Q: What does r2SCAN-D4//ωB97X-D3(BJ) give for the gas-phase ligand exchange MoO2I2 + Al(C2H5)3 → MoO2(C2H5)I + Al(C2H5)2I (remark: not checked against measurements; the saddle lies below the separated products)?
A: The activation enthalpy at 298 K (from separated reactants, singlet path) is -50.4 kJ/mol.

Q: What does r2SCAN ΔSCF on r2SCAN+rVV10 geometries give for a Ti atom (in C4H12N2Ti; bonded to 2 N, and to 2 O of the surface) of the adsorbed product of the step O-H* + O-Ti(NMe2)3* → (O)2Ti(NMe2)2* + HNMe2 (earlier: Ti(NMe2)4 binds at O-H and loses NMe2 as HNMe2) on hydroxylated hexagonal La2O3(0001) with a surface OH concentration of 10.0 × 10¹⁴ cm⁻² (coverage 0.83 per nm²) (remark: not checked against measurements; one of several forms of this termination; the surface is metastable, as it has a lower form; the product may have lower forms; less sure for a transition metal in a compound)?
A: The initial-state part of the Ti 2p3/2 shift (relative to Ti bonded to 4 N in gaseous Ti(NMe2)4) is -0.51 eV.

Q: What does r2SCAN give for an N vacancy in the interfacial region of pseudomorphic Al0.5Ga0.5N on GaN(0001) (0.9 Å into the GaN from interface 2, the N face, (000-1), of GaN against Al0.5Ga0.5N, at a site bonded to 1 Al + 3 Ga) (remark: one site in one model; one charge is only metastable; the same calculation in HSE06 missed its lab check)?
A: The transition level above valence band of GaN (+3/+1) is -0.02 eV, the transition level above valence band of GaN (+2/+1) is -0.08 eV, the transition level above valence band of GaN (+1/0) is 2.54 eV and the transition level above valence band of GaN (0/-1) is 2.80 eV.

Task: estimate the r2SCAN with half a core hole result for an O atom (neighbours Ga at 1.89 Å (which has 4 O), Ga at 1.94 Å (4 O), Ga at 2.00 Å (6 O), Zn at 2.26 Å (5 O)) in amorphous In-Ga-Zn oxide (In:Ga:Zn = 1:4:1) (defect-free, quenched sample 8, 1 eV broadening, energy scale calibrated to ZnO's measured peak) (remark: such values missed their lab check; a learned potential made the glass).
Answer: onset of the O K-edge absorption (where the cross-section reaches 0.25 Mb) 532.98 eV, centroid of the O K-edge absorption (over 528 to 548 eV) 539.31 eV, peak energy of the O K-edge absorption (1st of 3 peaks) 534.7 eV, peak energy of the O K-edge absorption (2nd of 3 peaks) 539.6 eV and peak energy of the O K-edge absorption (3rd of 3 peaks) 545.2 eV

Q: What does r2SCAN give for a Ga atom (bonded to 4 O; 3.29 Å from the defect) at an O vacancy holding one H (charge -1; as H on metal; the missing O was bonded to 1 Ga and 2 Zn; nearest metals Zn at 1.6 Å, Ga at 1.7 Å, Zn at 2.1 Å, Zn at 3.2 Å and Ga at 3.3 Å) in a-In–Ga–Zn–O with cation ratio In:Ga:Zn = 1:1:2 (remark: not checked against measurements; a learned potential made the glass; it may ionize in a larger cell; metals trap two of the electrons, and in HSE06 such forms are almost never as stable as charge +1; without the cell's charged background, about 0.2 eV higher per unit of positive charge; with the core hole its sign may differ)?
A: The initial-state Ga 1s binding-energy shift (relative to its element's mean in the defect-free film) is -0.01 eV and the initial-state Ga 1s binding-energy shift (relative to the same atom without the defect) is -0.10 eV.

Task: estimate the RPBE on r2SCAN geometries result for diffusion of interstitial Cr in rhodium silicide (RhSi) (space group Pnma) (axes b < a < c) (remark: not checked against measurements).
Answer: migration barrier (along [010]) 0.88 eV, migration barrier (within the (100) plane) 1.08 eV, migration barrier (in all three dimensions) 1.40 eV and solution energy at the highest saddle (against bulk Cr) 3.93 eV

Q: What does r2SCAN + T-matrix and Boltzmann transport give for a Li dopant on an In site (LiIn) in bixbyite indium oxide (C2-symmetric In site, charge +1, 1 unpaired electron, no free-carrier scattering, 1e20 defects/cm³) (remark: this method missed its lab check on dopants that give free carriers; the defect's scattering is probably a little low; leaves out scattering by the defect's spin or reorientation; rough, as an atom is too loosely held to be harmonic)?
A: The mean phonon-defect scattering rate from the force-constant change alone (0.5 THz) is 0.22 ns⁻¹, the mean phonon-defect scattering rate from the force-constant change alone (1 THz) is 4.4 ns⁻¹, the mean phonon-defect scattering rate from the force-constant change alone (1.5 THz) is 89 ns⁻¹, the mean phonon-defect scattering rate from the force-constant change alone (2 THz) is 100 ns⁻¹, the mean phonon-defect scattering rate from the force-constant change alone (3 THz) is 120 ns⁻¹ and the mean phonon-defect scattering rate from the force-constant change alone (4 THz) is 120 ns⁻¹.

Task: estimate the rev-vdW-DF2//r2SCAN+rVV10 result for the reaction O-H* + SiH3(NiPr2) → O-SiH3* + HNiPr2 (first ligand exchange) on hydroxylated β-Ga2O3(010) bearing 5.8 terminal and 5.8 bridging OH groups per nm² (1.37 nm² cell) (remark: not checked against measurements; other bonds change too).
Answer: reaction energy (from the separated reactants to the separated products) -0.59 eV, reaction energy (from the separated reactants to the adsorbed products, before desorption) -1.04 eV and desorption energy of the gaseous product 0.46 eV